Calculations on a (100) slab of Ta₆Ru₅Rh (space group C2/m, #12) (12.5 Å film) with DFT-PBEsol yield an average DOS within approximately ±0.2 eV of the Fermi level of 0.911 states/eV per atom.

With DFT-PBEsol, we obtain for a sheet of GeTe a lattice constant a of 4.615 Å, a unit-cell parameter b of 8.582 Å and a geometric thickness (center to center of the outermost atoms) of 3.432 Å.

With HSE06+D3(BJ), we obtain for Bi replacing S (site 4 of 4) in Hf₂SnS₄Se₂ (space group P3m1, #156) (1 in 16) an energy of substitution of 3.76 eV.

With PET-MAD-S 1.6 (machine-learned potential), we obtain for Sr3Zn3Ga (space group P-1) a bulk elastic modulus of 31 GPa.

Calculations on the (100) surface of Mg5In2Ga (space group I4/mmm) (8.9 Å film) with DFT-PBEsol (remark: doubtful) yield an average DOS within approximately ±0.2 eV of the Fermi level of 0.435 states/eV per atom.

With DFT-PBEsol, we obtain for a neutral missing In atom (site 3 of 4) in CaLa₂In₉ (space group P4/mmm, #123) (24-atom cell, from the pure elements) an energy of formation of 1.31 eV.

Calculations on a (101) slab of FeBi₂ (space group I4/mcm, #140) (4.4 Å film) with PET-OMat-S (machine-learned potential) yield a surface energy γ of 0.42 J/m².

With DFT-r2SCAN, we obtain for LaCo₂SiN (space group Cmcm, #63) an average DOS within approximately ±0.4 eV of the Fermi level of 0.579 states/eV per atom, a spin polarisation of the electronic states near the Fermi level of -25.31 %, a Voigt–Reuss–Hill shear modulus of 81.41 GPa, an E_VRH of 207.7 GPa, a maximum local spin moment of 1.157 μB and a VRH Poisson's ratio of 0.276.

With DFT-PBEsol, we obtain for a neutral N interstitial in Ti4VCrN6 (space group C2/m) (24-atom cell, from the pure elements) an energy of formation of 3.35 eV.

Calculations on a (112̄0) slab of nickel(III) fluoride (space group R3̄, #148) (9.6 Å film) with DFT-PBEsol yield a maximum local spin moment of 0.798 μB.

Calculations on a (101̄0) slab of Mn₂Ga₂Sn (space group P3̄m1, #164) (11.3 Å film) with DFT (LDA) (remark: doubtful: it includes the strain energy of another functional's geometry) yield a surface energy γ of 1.77 J/m².

With r²SCAN+SOC, we obtain for Bi substituting for Sb in Hf2Sb (space group I4/mmm) (1 in 16) an average DOS within approximately ±0.4 eV of the Fermi level of 0.663 states/eV per atom.

With DFT-HSE06, we obtain for a (112̄0) slab of MgTi₂C (space group P6₃/mmc, #194) (7.7 Å film) a calculated energy gap of 0.00 eV.

Calculations on a neutral missing As atom in NiZnAs (space group F4̄3m, #216) (24-atom cell) with mBEEF yield an average DOS within approximately ±0.4 eV of the Fermi level of 0.425 states/eV per atom.

With DFT-HSE06, we obtain for a (110) slab of W₃Cr₂ (space group P4/mmm, #123) (4.3 Å film) a calculated energy gap of 0.00 eV.

With r²SCAN+SOC, we obtain for AgCu₂ (space group Fd3̄m, #227) an average DOS within approximately ±0.4 eV of the Fermi level of 0.296 states/eV per atom.

Calculations on Re replacing Hf (10-fold site) in Hf₃Te₂ (space group I4/mmm, #139) (1 in 15) with r²SCAN+rVV10 yield an energy of substitution of 0.60 eV.

Calculations on In substituting for Al in Ti3AlC (space group R-3m) (1 in 7) with DFT-PBEsol yield an energy of substitution of 0.04 eV.

With DFT-r2SCAN, we obtain for a neutral missing Au atom in Sr₂AuZn₃ (space group Fmmm, #69) (36-atom cell) an average displacement of first-nearest-neighbor atoms away from the defect site of 0.126 Å and a largest displacement of a host atom of 0.132 Å.

Calculations on Nb₂VCr₂₁ (space group C2/m, #12) with DFT-PBEsol yield an average DOS within approximately ±0.4 eV of the Fermi level of 0.674 states/eV per atom, a Voigt–Reuss–Hill shear modulus of 116.1 GPa, an E_VRH of 303.6 GPa, an ω_max(Γ) of the simulation cell of 350.7 cm⁻¹, a mixing enthalpy with respect to P4/mmm VCr₇ and P4/mmm NbCr₇ of 2.858 meV per atom and a VRH Poisson's ratio of 0.308.

With MACE-MPA-0 (machine-learned potential), we obtain for titanium orthosilicate (space group P6₃mc, #186) a V/N of 20.8 Å³ per atom.

With PBEsol+DMFT, we obtain for Zn substituting for Pt in L12 Fe3Pt (space group Pm-3m) (11.1% Zn) a highest long-lived on-site d-electron moment in the paramagnetic (PM) phase of 1.933 μB and a largest instantaneous d-shell magnetic moment of 2.469 μB.

With r²SCAN+rVV10, we obtain for a neutral Mo interstitial in TaWMo2Se8 (space group Cm) (24-atom cell) (remark: doubtful: the cells may differ in a second way, such as a distortion that only some of them made, so their differences needn't come from the stated change) a largest displacement of a host atom of 1.001 Å.

With DFT (LDA), we obtain for neutral antisite In on the Te sublattice in Pd₇InBi₂Te₂ (space group I4/mmm, #139) (24-atom cell) an average DOS within approximately ±0.4 eV of the Fermi level of 0.399 states/eV per atom.